First-principles data

* cubic TaMoNiAl (F4̄3m), (110) facet, 8.7 Å slab: r2SCAN+rVV10 surface energy per unit area 2.6 J/m2
* monoclinic Ga₄Al₄As₇Sb (Cm), Ge atom occupying an Al lattice site (site 4 of 4), site fraction 1/8: TM (remark: doubtful) net magnetic moment of the simulation cell (spin only) 0.078 μ_B, largest atomic spin magnetic moment 0.011 μ_B
* corundum-type V₂O₃ (R3̄c), Zr atom occupying a vanadium lattice site, site fraction 1/16: DFT (PBEsol) (remark: doubtful: the cells may be in different spin or electronic states, so their differences needn't come from the stated change) density of states within about 0.4 eV of the Fermi energy 0.555 states/eV per atom, DOS spin polarization near E_F 27.32 %, net magnetic moment of the simulation cell (spin only) 16.23 μ_B, largest atomic spin magnetic moment 1.020 μ_B
* D024 ZrPd₃, (101̄1) facet, 9.7 Å slab: PET-OMat-S (machine-learned potential) surface energy per unit area 1.9 J/m2
* NbWMoS6 (P3m1), neutral S-on-W antisite, 36-atom cell: r2SCAN+D3(BJ) density of states within about 0.4 eV of the Fermi energy 0.352 states/eV per atom
* cubic Pd₁₅SiAl₁₆ (Fm3̄m): hybrid DFT (HSE06) density of states within about 0.4 eV of the Fermi energy 0.240 states/eV per atom
* monoclinic Cs₄CuAgAs₂ (C2/m): DFT (PBEsol) harmonic mean of the directional hole effective masses 0.949 m0, Hill-averaged shear modulus G_H 6.22 GPa, polycrystalline Young's modulus (Hill) 16.74 GPa, highest zone-center phonon frequency of the computed cell 264.0 cm^-1, mixing energy relative to Cs₂AgAs and Cs₂CuAs in the Cmcm structure 1.853 meV atom⁻¹, polycrystalline Poisson's ratio ν (Hill average) 0.347
* tetragonal ScCuOS (P4/nmm), (100) facet, 14.4 Å slab: DFT (r2SCAN) (remark: doubtful: the cells may differ in a second way, such as a distortion that only some of them made, so their differences needn't come from the stated change) conduction band minimum below the vacuum level 2.3 eV
* tetragonal ScZrSi (P4/nmm): DFT (r2SCAN) calculated bandgap 0.0 eV
* monoclinic SnGe (Cm): AM05 (remark: doubtful: it includes the strain energy of another functional's geometry) formation energy per atom 0.1 eV/atom
* BaRh2In9 (P6/mmm), Ag substituting for Rh, 1 in 4: r2SCAN+SOC ΔE_sub 2.2 eV
* MoTe₂, Al atom occupying a Mo lattice site in a sheet, site fraction 1/12: DFT (PBEsol) net magnetic moment of the simulation cell (spin only) 1 μ_B, largest atomic spin magnetic moment 0.106 μ_B
* WPt14Pd (P4/mmm), neutral Pt vacancy (site 5 of 5), 32-atom cell: DFT (r2SCAN) avg. 1NN radial relaxation around the defect (+ outward, − inward) -0.068 Å, displacement d_max of the most displaced host atom 0.116 Å
* rhombohedral KMnF₆ (R3̄m): MS-PBEl total magnetic moment per atom 0.2 μB per atom
* MgNi2AsO6 (R3): DFT (r2SCAN) a 4.928 Å, lattice constant c 13.53 Å
* trigonal MgHf₂Ni₄Al (P3̄m1), (101̄0) facet, 3.6 Å slab: DFT (PBEsol) density of states within about 0.2 eV of the Fermi energy 0.756 states/eV per atom